InP, point defect $\mathrm{Fe_{In}}$, charge -1, spin 2, about D2d symmetry, nucleus: P with 1 Fe at 2.43 Å and 3 In at 2.54 to 2.55 Å, 2.43 Å from the atom with the most spin, mean of 4 alike | PBEsol on HSE06 geometries (remark: a mean over unlike nuclei or directions; another electronic state than HSE06's; the isotropic part lacks core polarization; in a test radical the isotropic part was over 25% off the all-electron value) | ³¹P Fermi contact hyperfine constant 30.2 MHz | dipolar ³¹P hyperfine coupling T (A∥ = A$_{iso}$ + 2T) 3.00 MHz